When an isolated pair of neutral K and Os atoms (lowest electronic state found, spin-unrestricted) is calculated with scalar-relativistic r²SCAN, the ⟨S²⟩ value at R = 0.7 Å is 0.75, the ⟨S²⟩ value at R = 0.8 Å is 0.75, the ⟨S²⟩ value at R = 0.9 Å is 0.76, the ⟨S²⟩ value at R = 1 Å is 0.75, the ⟨S²⟩ value at R = 1.1 Å is 0.76 and the ⟨S²⟩ value at R = 1.2 Å is 0.76.
We ran scalar-relativistic r²SCAN on a free pair of neutral xenon and hafnium atoms (lowest electronic state found, spin-unrestricted) and found that its ⟨S²⟩ value at R = 0.9 Å is 0.00, its ⟨S²⟩ value at R = 1 Å is 0.00, its ⟨S²⟩ value at R = 1.1 Å is 0.00, its ⟨S²⟩ value at R = 1.2 Å is 0.00, its ⟨S²⟩ value at R = 1.3 Å is 2.01 and its ⟨S²⟩ value at R = 1.4 Å is 6.02.
When an isolated pair of neutral P and Sb atoms (lowest electronic state found, spin-unrestricted) is calculated with scalar-relativistic r²SCAN, the ⟨S²⟩ value at R = 1.3 Å is 0.00, the ⟨S²⟩ value at R = 1.4 Å is 0.00, the ⟨S²⟩ value at R = 1.5 Å is 0.00, the ⟨S²⟩ value at R = 1.6 Å is 0.00, the ⟨S²⟩ value at R = 1.8 Å is 0.00 and the ⟨S²⟩ value at R = 2 Å is 0.00.
When a free pair of neutral selenium and bismuth atoms (lowest electronic state found, spin-unrestricted) is calculated with scalar-relativistic r²SCAN, the ⟨S²⟩ value at R = 1.4 Å is 0.76, the ⟨S²⟩ value at R = 1.5 Å is 0.76, the ⟨S²⟩ value at R = 1.6 Å is 0.76, the ⟨S²⟩ value at R = 1.8 Å is 0.76, the ⟨S²⟩ value at R = 2 Å is 0.76 and the ⟨S²⟩ value at R = 2.2 Å is 0.76.